Simulation summary

* rearranged form of amorphous Si3N4 with NH2 and NH, recoil ejection of NH from the surface, kick along the outward normal to the group NH as a whole, which has 2 N-Si bonds to the surface and whose N lies 2.12 Å below the highest atom, 1.16 nm² cell at 0 K, one trajectory after a recoil of 10.53 eV: r2SCAN molecular dynamics (remark: a learned potential made the glass) magnetic moment within the NH's atomic spheres (at 57.8 fs) 1.20 μB, magnetic moment within the NH's atomic spheres (at 72.8 fs) 1.24 μB, magnetic moment within the NH's atomic spheres (at 87.8 fs) 1.24 μB